{"compound": "Ge(100)-(2×1), with one OH and one H on each dimer, and every OH on the same side of the row", "system": "Si atom (in SiH4, which has no bond to the surface; bonded to 4 H) of reacted Si2H6 (split into H3OSi (with OH from the slab, on Ge) and H4Si (with no bond to the surface)), coverage 0.78 per nm²", "method": "r2SCAN+rVV10", "remark": "other products may be lower", "length of the shortest silicon–hydrogen bond [Å]": 1.48, "d_max(Si–H) [Å]": 1.49, "vertical distance above the highest heavy atom of the adsorbate-free surface [Å]": 2.0}
{"compound": "hydroxylated monoclinic HfO2(-111), with 2.3 terminal OH, 2.3 bridging OH and 2.3 H2O per nm²", "system": "Si atom (in SiH3; bonded to 3 H, and to O of the surface) of the adsorbed product of the step O-H* + SiH3(NiPr2) → O-SiH3* + HNiPr2, coverage 0.76 per nm²", "method": "r2SCAN+rVV10", "remark": "the product may have lower forms", "length of the shortest silicon–hydrogen bond [Å]": 1.48, "d_max(Si–H) [Å]": 1.51, "d(Si–O_surf) [Å]": 1.62, "vertical distance above the highest heavy atom of the adsorbate-free surface [Å]": 0.8}